C (Fd-3m), vacancy of C next to interstitial H, charge -1, C3v symmetry by RPBE at r²SCAN's lattice => bond length H-C (at the defect) 1.079 Å
4H-silicon carbide (P63mc, hexagonal), Ga_Si–H_i center, 4H polytype, charge 0, C1 symmetry by PBEsol at r²SCAN's lattice => bond length H-C (at the defect) 1.122 Å